DFT results

## elemental silicon, substitutional gold adjacent to fluorine in an interstitial position (Au(Si)–Fᵢ), charge 0, spin 1, about Cs symmetry, nucleus: Si with 4 Si at 2.36 Å, 3.71 Å from the atom with the most spin, mean of 4 alike
r2SCAN on HSE06 geometries results
remark: the ground state is unsure; the isotropic part lacks core polarization
isotropic ²⁹Si hyperfine coupling a: -9.64 MHz
axial ²⁹Si hyperfine coupling b (A∥ = a + 2b): -1.43 MHz